Computed values

Al_In point defect close to the interface of amorphous HfO2 on amorphous In3GaZn2O8, 3.3 Å into the a-In3GaZn2O8 from interface 1 by HISS (remark: one site in one model; a metastable level in HSE06; the glass itself may hold the carrier; the same calculation in HSE06 missed its lab check) → E(+1/0) − E_V, with E_V of amorphous In3GaZn2O8 0.55 eV
near-interfacial H_i defect in an a-Al2O3/a-In3GaZn2O8 stack, 0.5 Å inside a-Al2O3 from interface 2, coordinated by 1 O (q = +1) or by 1 In and 1 Zn (q = -1) by HSE (remark: one site in one model; one charge is only metastable; its depth differs with its charge; this method missed its lab check) → E(+1/0) − E_V, with E_V of amorphous In3GaZn2O8 5.88 eV, trap depth below the conduction band of amorphous In3GaZn2O8, +1/0 transition -3.62 eV, E(+1/0) − E_V, with E_V of amorphous Al2O3 6.37 eV, trap depth below the conduction band of amorphous Al2O3, +1/0 transition -0.93 eV, E(+1/-1) − E_V, with E_V of amorphous In3GaZn2O8 3.51 eV, trap depth below the conduction band of amorphous In3GaZn2O8, +1/-1 transition -1.25 eV